First-principles data

At the LAK on r2SCAN geometries level, InAs (F-43m) with Ge on 3.7% of the In sites (6.6×10²⁰ cm⁻³) (periodic array of neutral dopants, at the undoped r2SCAN+rVV10 lattice, no spin-orbit coupling) (remark: not checked against measurements; its carriers are neither clearly free nor bound) shows a ΔE_V on doping (host-core aligned) of -0.035 eV, a remaining spectral weight at the top of the valence band of 98 % and a Ge contribution to the valence band maximum of 0.3 %.
According to rev-vdW-DF2, the loss of one H atom from adsorbed CH3C(CH)CH3 to the W(110) surface, leaving CH3C(C)CH3* and H* (remark: this method missed its lab check) has an E_TS − E_IS, with the adsorbed reactant as initial state of 0.34 eV.
At the PBE0-D3(BJ) level, the gas-phase reaction GeH2(PMe3) → GeH2 + PMe3 shows a Ge-P internuclear distance to the outgoing ligand in the undissociated reactant of 2.367 Å, a Wiberg-Mayer bond order to the leaving group (total) of 0.86, a compliance-based force constant of the bond that breaks of 122 N/m, a q_Bader(leaving ligand) in the reactant of 0.21 e and a bond snapping energy (electronic, unrelaxed fragments) of 176 kJ mol⁻¹.
According to harmonic transition-state theory on r2SCAN+rVV10//rev-vdW-DF2, *SiH2I2 → *SiHI2 + *H on CoSi2(111) (Si-terminated) (remark: the same calculation in rev-vdW-DF2 missed its lab check on barriers; the saddle is mainly another motion than the bond's breaking) has a log10 k_fwd (s⁻¹) at 200 °C of 9.7, a log10 k_fwd (s⁻¹) at 300 °C of 10.2, a log10 k_fwd (s⁻¹) at 400 °C of 10.5, a log10 of the reverse reaction rate per site in s⁻¹ at unit coverages and 300 °C of -2.1 and a log10 of the reactive uptake coefficient per gas-surface collision at T = 300 °C of -2.4.
At the LAK on r2SCAN geometries level, an In atom (bonded to 5 O; 3.92 Å from the defect) at an O vacancy holding one H (charge +1; as H on metal; the missing O was bonded to 3 In; nearest metals In at 2.0 Å, In at 2.0 Å, In at 2.2 Å, Ga at 3.5 Å and Zn at 3.7 Å) in amorphous In-Ga-Zn-O (In:Ga:Zn = 3:1:2) (remark: such values missed their lab check, which had only other elements; a learned potential made the glass) shows a nuclear quadrupole interaction constant C_Q(¹¹⁵In) of 202 MHz.
At the PBE0-D3(BJ)//ωB97X-D3(BJ) level, the gas-phase dissociative ionization e⁻ + SiHFClI → SiHClI⁺ + F + 2 e⁻ (remark: not checked against measurements) shows a thermochemical onset at 0 K of 13.85 eV.
According to harmonic transition-state theory on optB88-vdW//rev-vdW-DF2, C2H2* dissociation to CHC* and H* on the Al/Ni-terminated NiAl(110) surface at a preadsorbed Al coverage of 12.8 nm⁻² (cell cross-section 0.94 nm^2) (remark: the same calculation in rev-vdW-DF2 missed its lab check on clean surfaces' barriers; an adsorbed state may be short-lived; the barrier may be too high, as the path starts above the reactants' lowest state) has a log10 of the reverse reaction rate per site in s⁻¹ at unit coverages and 300 °C of 7.1.
At the rev-vdW-DF2//r2SCAN+rVV10 level, the reaction Al* + 3 F* + CH3CN(g) → Al vacancy + AlF3(CH3CN)(g) at a top Al atom (originally bonded to 5 F) on surface site with coordination number 5 on α-AlF3(01-12) (1.92 nm^2 surface supercell) (remark: not checked against measurements) shows an overall reaction energy per atom removed of 3.41 eV.
At the DFT-LDA level, wurtzite ZnO containing 33.3 at.% magnesium relative to total cations ((0001) film, +1% epitaxial strain, one Zn32Mg16O48 SQS supercell) (remark: not checked against measurements) shows an ε_⊥(0) relative to c at fixed strain of 7.69 and an ε_33^S (static) of 8.80.
According to HSE06 hybrid DFT, substitutional Mn on the W site next to S vacancy in freestanding 2H-WS2 monolayer (remark: a hybrid suits the metal reservoir poorly; not checked against measurements) has a formation energy when neutral (from α-Mn, bcc W and α-S) of 4.66 eV.
According to r2SCAN meta-GGA, interstitial F at the (211) twin boundary in θ-CuAl2 (most stable site, one solute atom per 0.74 nm²) has a distance from the F solute to the nearest Al atom of 1.89 Å and a Voronoi polyhedral volume of the F solute atom of 13.6 Å³.
According to r2SCAN meta-GGA, an In atom (neighbours O at 2.14, 2.15, 2.15, 2.15, 2.19 and 2.23 Å; nearest metal Zn at 2.88 Å; 4.49 Å from the defect) at interstitial H (charge 0; as H on metal; nearest metals Zn at 1.7 Å, In at 2.1 Å, Zn at 3.0 Å, Zn at 3.3 Å and In at 3.4 Å) in a-InZnO (In:Zn = 2:1) (remark: a learned potential made the glass; the structure isn't a minimum in HSE06; this method's Ga and In couplings were 30 to 70% too small in two measured radicals; the isotropic part lacks core polarization; this form is never the stable one in HSE06) has a Fermi contact term for ¹¹⁵In of -29.0 MHz, a smallest-magnitude principal value of the ¹¹⁵In hyperfine tensor of -26.5 MHz, a principal value of A(¹¹⁵In) with the second-largest magnitude of -30.1 MHz and a principal ¹¹⁵In hyperfine coupling constant of greatest magnitude of -30.5 MHz.
At the HSE06 ΔSCF on r2SCAN geometries level, the metal atom (of those within 4 Å) whose 1s level changes most at an O vacancy (charge +2) in amorphous Ga-Zn oxide (Ga:Zn = 2:1) (remark: not checked against measurements; a learned potential made the glass; some sites include a lasting rearrangement of the glass) shows an intersite spread in the chemical shift of the Zn 2p photoelectron binding energy (1σ, restricted to the 4 sites where that atom is Zn) of 0.50 eV.
At the r2SCAN with semicore states level, a Zn atom (bonded to 5 O at 1.95 to 2.22 Å) in amorphous In-Ga-Zn-O (In:Ga:Zn = 1:1:4) (quenched sample no. 2, free of defects) (remark: such values missed their lab check; a learned potential made the glass) shows a ⁶⁷Zn quadrupole coupling constant (C_Q) of -11.3 MHz.
At the ωB97M-V/SMD//B3LYP-D4 level, the Ge–H oxidation reaction between the germanium model cluster Ge(GeH3)2(OH)-H and H2O2 in water (one-step oxidation pathway at c_etchant = 1 M, model with 3 additional explicit H₂O) (remark: this method missed its lab check; probably too high, as this functional overestimates saddles with a long O-O bond) shows a Gibbs energy of the transition state relative to the separated reactants (Ge-O forms, H-O forms, Ge-H breaks, O-O breaks and H transfer, 25 °C) of 153.7 kJ/mol.
At the LC-ωPBE-D3(BJ)/SMD//B3LYP-D4 level, the transformation of CH3COOH + Si(NH2)4 into Si(NH2)3(OC(O)(CH3)) + NH3 with H2O as the solvent (non-ionized species at 1 mol·L⁻¹ in pure water, solvent not modeled explicitly) (remark: checked against only a few measurements) shows a ΔG of reaction (25 °C) of -36.8 kJ mol⁻¹.
According to LC-ωPBE-D3(BJ)/SMD//B3LYP-D4 with no outer waters, the aqueous conversion of [Cu(NO2)(H2O)3] (roughly tetrahedral, singlet, ligand bound by 1 N) to [Cu(NO2)(H2O)] (linear, singlet, ligand bound by 1 N) (balanced by liquid water; ligand, in any protonation state: nitrite) (remark: not checked against measurements) has a standard free energy change ΔG° at 25 °C of -10.9 kJ mol⁻¹.
At the PBEsol + Boltzmann transport with a constant relaxation time level, NbNiP [Pnma] (r2SCAN structure, axes b < a < c) (remark: the same calculation in r2SCAN missed its lab check on Hall coefficients for a constant mean free path; the mean Hall coefficient's sign depends on the scattering that is assumed) shows a 295 K ordinary Hall coeff. (low field, B along a, − for electrons, + for holes) of 4.60 ×10⁻¹⁰ m³/C, an ordinary Hall coefficient for B ∥ b and ω_cτ ≪ 1 at 295 K (R_H < 0 for electrons) of 8.59 ×10⁻¹⁰ m³/C, a low-field ordinary R_H (295 K, H ∥ c) of -25.4 ×10⁻¹⁰ m³/C and a low-field ordinary Hall constant at 295 K, averaged over field directions (positive if hole-like) of -4.08 ×10⁻¹⁰ m³/C.
According to transition-state theory on rev-vdW-DF2//r2SCAN+rVV10, tetraisopropoxohafnium adsorbed on a full inhibitor layer of (dimethylamino)trimethylsilane (bound by SiMe3(NMe2) + H* → SiC3H9* + C2H7N; 2.8 per nm²), less one molecule per cell, on amorphous SiO2 surface with an OH density of 4.1 nm⁻² (simulation cell cross-section 1.45 nm²) (remark: not checked against measurements; crowded by its periodic images; one patch of a glass that a learned potential made; the slab has a lower form; with estimated vibrations) has a log10 k_des (k_des in s⁻¹) for desorption of the intact molecule at 150 °C of 11.6.
According to r2SCAN+rVV10, the etch step H(g) → H (on its neighbour Ge), with the surface's Si-Ge parted (the first reaction of H• near the Si-Ge back bond of (*Ge)2(*GeH)SiH; Ge in place of three of the site's Si neighbours) on Si(100)-(2×1) slab fully H-capped at the dimers, one H per dimer atom (1.18 nm^2 surface supercell) has a reaction ZPE change, ΔZPE_rxn (product minus separated reactants) of 0.18 eV.
According to rev-vdW-DF2//r2SCAN+rVV10, the reaction O-H* + MoO2Cl2 → O-MoO2Cl* + HCl at a full inhibitor layer of (dimethylamino)trimethylsilane (bound by SiMe3(NMe2) + H* → SiC3H9* + C2H7N; 2.7 per nm²), less one molecule per cell, on W native oxide, modeled as a-WO3 with 4.1 OH/nm² (simulation cell cross-section 1.46 nm²) (remark: not checked against measurements; one patch of a glass that a learned potential made) has an E_TS relative to the separated reactants of 0.79 eV, an energy barrier with respect to the adsorbed state of 1.39 eV, a ΔE_TS, inhibited minus uninhibited surface, each at its best site of 0.90 eV, a reaction energy from the separated reactants to the adsorbed products of 0.44 eV and a reaction energy between isolated reactants and isolated products of 0.74 eV.
At the DFT (PBEsol) level, rutile TiO2 with 1 Sc for Ti and 1 Ta for Ti in 16 formula units (lowest arrangement found, stress-free, space group Fmm2) (remark: not checked against measurements) shows a lowest optical phonon frequency at q = 0 (48-atom cell, no non-analytic correction) of 29 cm⁻¹ and a highest zone-centre optical phonon frequency in the 48-atom cell without LO-TO splitting of 828 cm⁻¹.
At the transition-state theory on PBE0-D3(BJ) level, the gas-phase reaction SnH3(NEt2) → SnH4 + EtN=CHMe (remark: not checked against measurements) shows a log10 k_uni (s⁻¹) in the high-pressure limit at 200 °C of -13.6, a log10 k_uni (s⁻¹) in the high-pressure limit at 300 °C of -8.9 and a log10 k_uni (s⁻¹) in the high-pressure limit at 400 °C of -5.6.
At the LAK on r2SCAN geometries level, a Ga atom (neighbours O at 1.85, 1.85 and 1.86 Å; H at 1.59 Å; nearest metal Ga at 3.22 Å; 1.59 Å from the defect) at an O vacancy holding one H (charge +1; as H on metal; the missing O was bonded to 2 In, 1 Ga and 1 Zn; nearest metals Ga at 1.9 Å, In at 2.4 Å, In at 2.5 Å, Zn at 2.6 Å and In at 3.4 Å) in amorphous In-Ga-Zn-O (In:Ga:Zn = 3:1:1) (remark: such values missed their lab check; a learned potential made the glass) shows a ⁷¹Ga quadrupole coupling constant (C_Q) of 10.8 MHz and a quadrupole asymmetry parameter η of 0.52.
According to HSE06 on r2SCAN geometries, a Ga atom (bonded to 4 O; 3.71 Å from the defect) at an O vacancy (charge 0; the missing O was bonded to 3 In and 1 Zn; nearest metals Zn at 1.8 Å, In at 1.9 Å, In at 2.1 Å, In at 2.2 Å and In at 3.6 Å) in amorphous In-Ga-Zn oxide (In:Ga:Zn = 2:1:1) (remark: such values missed their lab check; a learned potential made the glass; includes a lasting rearrangement of the glass) has a ⁷¹Ga quadrupole coupling constant (C_Q) of -11.5 MHz.
At the r2SCAN+rVV10 level, rutile TiO2 with 1 Ti replaced by Y and 1 by Sb in a supercell of 8 formula units (most stable configuration found, cell and ions fully relaxed, C2/m symmetry) (remark: not checked against measurements) shows a max. O displacement from ideal site of 0.25 Å.
According to ωB97M-V//ωB97X-D3(BJ), dissociative electron attachment to gas-phase TiOBr2 yielding TiBr2⁻ + O (remark: not checked against measurements; unsure, as CCSD(T) disagrees; a ground state's spin is unsure) has a thermochemical onset at 0 K of 4.81 eV.
According to rev-vdW-DF2, the transition state for F diffusion into Al/Co-terminated CoAl(110) (between the most stable adsorbed and absorbed (≤ 2.15 Å deep) states of F, at 1.5 atoms/nm²) has a ν_⊥(F) (lower of two modes perpendicular to the path, fixed host) of 301 cm⁻¹ and a F vibrational frequency (higher of two transverse modes, frozen lattice) of 345 cm⁻¹.
At the r2SCAN+rVV10 level, SOCl2 adsorbed on bare NiSi(010), in the setting Pnma, whose b is the shortest axis (coverage 0.89 per nm², intact) (remark: the thin slab distorts; the surface is metastable, as it has a lower form; at best metastable, as a reacted form is lower in r2SCAN+rVV10) shows an adsorbate charge state from Bader charge analysis (net charge, electron gain negative) of -1.39 e and a ΔΦ of 0.14 eV.
According to HSE06 on r2SCAN geometries, an O atom (neighbours Ga at 1.81 Å (which has 4 O), Zn at 1.91 Å (3 O), Zn at 1.95 Å (4 O); 5.72 Å from the defect) at an O vacancy holding one H (charge 0; as H on metal; the missing O was bonded to 4 Zn; nearest metals Zn at 1.8 Å, Zn at 1.8 Å, Zn at 2.2 Å, Zn at 2.7 Å and Zn at 3.3 Å) in a-GaZnO (Ga:Zn = 1:5) (remark: not checked against measurements; a learned potential made the glass; it may ionize in a larger cell; this form is never the stable one in HSE06) has a ¹⁷O isotropic hfcc of -15.9 MHz, a principal ¹⁷O HFCC (smallest in magnitude) of -8.7 MHz, a ¹⁷O hyperfine tensor eigenvalue of second-largest magnitude of -8.9 MHz and a ¹⁷O hyperfine coupling A_zz (largest-magnitude principal value) of -30.1 MHz.
At the DLPNO-CCSD(T)/CBS//B3LYP-D4 plus ωB97M-V/SMD solvation level, aqueous Ge-Si scission with HF as the etching species (GeH2(OH)-SiH3 cluster for SiGe) (1 M etchant, +3 explicit H2O, direct reaction, no adduct formed) (remark: this method missed its lab check; ωB97M-V's barriers for Ge and SiGe are far above those from measured etch rates) shows a Δ‡G at 25 °C (greatest increase from the reactants or any preceding local minimum) of 168.3 kJ mol⁻¹ and a log10(k_Eyring/s⁻¹) per bond at 25 °C with 1 mol/L etchant of -16.7.
According to r2SCAN+rVV10, the clean p(2×2)-reconstructed Ge(100) surface with asymmetric (buckled) dimers after uptake of 0.8 O atoms/nm² (1.28 nm^2 surface supercell) (remark: a rebuilt layer, which a real surface needn't reach; this method missed its lab check on level shifts) has an E_HOMO of the slab (vs. vacuum level) of -5.01 eV and a LUMO energy of the slab with respect to the vacuum level of -4.51 eV.